First-principles data

Sr3Co(CN)3 in P6_3/m, free carriers (electrons) / r²SCAN + spin-orbit coupling (remark: The undoped crystal's own electrons and holes change the coefficient by 10 μV/K or more up to 10¹⁸ per cm³ at 900 K, and the second set's often at heavier doping and lower temperature too. Those values hang on the gap, and on giving electrons and holes the same relaxation time. r2SCAN usually makes a gap too narrow. HSE06 gives these bands a gap of 1.68 eV) / peak relaxation-time-normalized power factor at 300 K 4.0 ×10¹⁰ W/(m K² s) / peak relaxation-time-normalized power factor at 600 K 11 ×10¹⁰ W/(m K² s) / peak relaxation-time-normalized power factor at 900 K 17 ×10¹⁰ W/(m K² s)
PbSnS3 in Pnma, free holes / r²SCAN + spin-orbit coupling (remark: The undoped crystal's own electrons and holes change the coefficient by 10 μV/K or more up to 10¹⁸ per cm³ at 900 K, and the second set's often at heavier doping and lower temperature too. Those values hang on the gap, and on giving electrons and holes the same relaxation time. r2SCAN usually makes a gap too narrow. HSE06 gives these bands a gap of 1.56 eV) / peak relaxation-time-normalized power factor at 300 K 7.8 ×10¹⁰ W/(m K² s) / peak relaxation-time-normalized power factor at 600 K 16 ×10¹⁰ W/(m K² s) / peak relaxation-time-normalized power factor at 900 K 22 ×10¹⁰ W/(m K² s)